First-principles data

r2SCAN predicts that LaMg₃N₃ (Pnma, #62) has a calculated minimum direct band gap of 1.76 eV.
r2SCANh predicts that LiAlH₄ (Cmmm, #65) has a calculated minimum direct band gap of 5.11 eV, a D_calc of 1.23 g/cm3 and a formation energy ΔEcp relative to the most competing phases of 9 meV per atom. In experiments on LiAlH4 (monoclinic, P21/c), the density is 0.917 g/cm³.
r2SCAN+U predicts that GaVO₃ (C2/m, #12) has a calculated minimum direct band gap of 1.29 eV.
r2SCAN+rVV10 predicts that Mg₂(SO₄)S (P-1, #2) has a calculated minimum direct band gap of 3.77 eV.
r2SCANh predicts that CdAuS₂ (P-1, #2) has a calculated minimum direct band gap of 1.50 eV, a D_calc of 7.00 g/cm3 and a formation energy ΔEcp relative to the most competing phases of 101 meV per atom.
r2SCAN predicts that GeNbO₄ (P2₁/c, #14) has a calculated minimum direct band gap of 3.19 eV.
HSE06 gives TaVO5 (P4/n) a calculated minimum direct band gap of 3.44 eV.
r2SCAN+U predicts that CuNi₂PtO₅ (P2/m, #10) has a calculated minimum direct band gap of 0.88 eV.